First-principles data

- CaGa₄O₇ (C2/c): r²SCAN+rVV10 magnetic moment 0.00 μB/atom
- Ag3MgF6 (P21/c): r2SCAN (remark: the magnetic order is undecided) magnetic moment 0.10 μB/atom
- YCBr (C2/m): r²SCAN+rVV10 magnetic moment 0.00 μB/atom
- B33 HfPt (Cmcm): r²SCAN+rVV10 magnetic moment 0.00 μB/atom
- HfW₂ (I4/mmm): r2SCAN magnetic moment 0.00 μB/atom
- Sr₄NiZn₃ (Pmm2): PBEsol magnetic moment 0.00 μB/atom
- ordered CuInSe₁.₅S₀.₅ (C2): HSE06+D3 magnetic moment 0.00 μB/atom
- Ga4Se3S (P63mc): r²SCAN+rVV10 magnetic moment 0.00 μB/atom
- NaCa₂₃Sn₄O₃₂ (Cmmm): r²SCANh (remark: the magnetic order is undecided) magnetic moment 0.02 μB/atom
- La₂Zn₅Pb (Cmcm): r2SCAN magnetic moment 0.00 μB/atom
- Ta₂NiS₄ (P-3m1): r²SCAN+rVV10 magnetic moment 0.00 μB/atom
- CsBa2Nb3O10 (P4/mmm): r2SCAN magnetic moment 0.00 μB/atom
- La₂Pt₃Si (Pmm2): revTPSS magnetic moment 0.00 μB/atom
- TbInGe2O7 (C2): r2SCAN (remark: 4f moments left out) magnetic moment 0.00 μB/atom
- Ca15Cu16VO32 (Fmm2): r²SCAN+U (remark: the magnetic order is undecided) magnetic moment 0.03 μB/atom
- RhCuAl2 (Cmme): r2SCAN magnetic moment 0.00 μB/atom
- Li₂Cu₃Si (R-3m): r2SCAN magnetic moment 0.00 μB/atom
- CoGa₁₄AlO₂₄ (P1): r2SCAN magnetic moment 0.00 μB/atom
- Pd₆CuSb (C2/m): r2SCAN magnetic moment 0.00 μB/atom
- LiNiNbO4 (P4122): r²SCAN+U magnetic moment 0.00 μB/atom
- NbMo₂O₈ (P-3m1): r2SCAN (remark: the magnetic order is undecided) magnetic moment 0.05 μB/atom
- Ti(CO₃)₂ (Pa-3): r2SCAN magnetic moment 0.00 μB/atom
- Rb₂₄Pb₇BiF₄₈ (P1): r2SCAN (remark: the magnetic order is undecided) magnetic moment 0.01 μB/atom
- half-Heusler YbPtSb: r²SCAN+rVV10 (remark: the magnetic order is undecided) magnetic moment 0.00 μB/atom